DFT results

* a-InGaZnO4 (low density, 5.24 g/cc), Zn atom (bonded to 3 O at 1.89 Å), sample 4, generated by quenching, no defect introduced: LAK on r2SCAN geometries (remark: such values missed their lab check; a learned potential made the glass) quadrupole coupling C_Q of ⁶⁷Zn 56.8 MHz